free-standing 2H-MoSe2 monolayer containing Zr_Mo beside V_Se was studied in HSE (remark: such sites, shapes and spins missed their lab check), where its shortest Zr–Se interatomic distance at charge +1 equals 2.59 angstrom, its Bader charge of the Zr atom in charge state +1 equals 1.77 e, its shortest Zr–Se interatomic distance at charge 0 equals 2.59 angstrom, its Bader charge of the Zr atom in charge state 0 equals 1.74 e, its overall spin moment when the charge is -1 equals 1 μB and its shortest Zr–Se interatomic distance at charge -1 equals 2.61 angstrom.

Within r²SCAN, the point defect Zr_Mg in ordered Mg0.125Zn0.875Se (F-43m) (an ordered alloy) is found to have a distance between Zr and its nearest neighbor Se in the +2 charge state of 2.54 angstrom, an off-center distance of the Zr dopant, charge state +2 of 0.04 angstrom, a distance between Zr and its nearest neighbor Se in the +1 charge state of 2.60 angstrom, an off-center distance of the Zr dopant, charge state +1 of 0.03 angstrom, a distance between Zr and its nearest neighbor Se in the 0 charge state of 2.63 angstrom and an off-center distance of the Zr dopant, charge state 0 of 0.01 angstrom.

Within HSE, the point defect Zr_As in monoclinic As2Se3 (on the 4e site with 3 Se neighbours at a mean 2.42 Å) (remark: this charge state isn't settled) is found to have a distance between Zr and its nearest neighbor Se in the -2 charge state of 2.63 angstrom and an off-center distance of the Zr dopant, charge state -2 of 0.71 angstrom.

The point defect Zr_Ge in orthorhombic GeSe was studied in DD-RSH-CAM, where its distance between Zr and its nearest neighbor Se in the +2 charge state equals 2.75 angstrom, its off-center distance of the Zr dopant, charge state +2 equals 0.74 angstrom, its distance between Zr and its nearest neighbor Se in the +1 charge state equals 2.69 angstrom, its off-center distance of the Zr dopant, charge state +1 equals 0.50 angstrom, its distance between Zr and its nearest neighbor Se in the 0 charge state equals 2.68 angstrom and its off-center distance of the Zr dopant, charge state 0 equals 0.52 angstrom.